Computed values

According to HSEsol, Cu4Ge (space group P4/nbm) has a computed band gap of 0.00 eV.
At the r2SCAN-L level, MnAl2Pb (space group P6_3/mmc) (remark: doubtful: it includes the strain energy of another functional's geometry) shows a formation energy of 0.28 eV/atom.